First-principles data

When the (11-20) facet of trigonal ScGaN2 (P3m1) (8.5 Å thick layer) is calculated with DFT-PBEsol, the VBM depth below vacuum is 4.2 eV.

We ran DFT-PBE on the (100) surface of ZrO2 (Pca21) (5.3 Å film) and found that its VBM depth below vacuum is 7.3 eV.

When the (11-20) facet of rhombohedral Mg5S4Se (R3m) (6.0 Å thick layer) is calculated with DFT-PBEsol, the VBM depth below vacuum is 6.0 eV.

We ran r2SCAN+rVV10 on the (100) facet of tetragonal silica (I4_1/amd) (5.3 Å thick layer) and found that its VBM depth below vacuum is 7.1 eV. Measurements on SiO2 (amorphous) find an ionisation energy of 9.4 eV.

We ran MS2 on a sheet of β-GaSe (P63/mmc) (4 layers) and found that its VBM depth below vacuum is 5.5 eV. Measurements on GaSe (phase not stated) find an ionisation energy of 5.4 eV.

When the (11-20) surface of 2H-CuInO2 (P63/mmc) (5.0 Å film) is calculated with r2SCAN+rVV10, the VBM depth below vacuum is 4.6 eV.

We ran DFT (LDA) on the (001) surface of Ge4Si (C2/m) (5.5 Å film, hydrogen-capped) and found that its VBM depth below vacuum is 5.3 eV.

We ran vdW-DF-cx on a two-dimensional (2D) nanosheet of 1T-hafnium disulfide (2-layer stack) and found that its VBM depth below vacuum is 6.3 eV.